{"formula": "reaction Ir(EtCp)(cod)* + H* → Ir(cod)* + EtCpH* on Ir(211)", "case": "EtCpH: 1-ethylcyclopentadiene, cod: 1,5-cyclooctadiene", "xc": "rev-vdW-DF2", "remark": "the saddle is only one stage's, and another may be higher; the barrier may be far too high, as the path may not begin at the reactant's lowest pose; DFT didn't follow the whole path", "Ir-C distance in the transition state (breaking bond) [Å]": 2.15, "C-H distance in the transition state (forming bond) [Å]": 1.46, "magnitude of the transition state's imaginary frequency (rigid slab) [cm-1]": 836, "net Bader charge on the adsorbate in the transition state [e]": -0.10, "zero-point correction to the forward barrier [eV]": -0.04}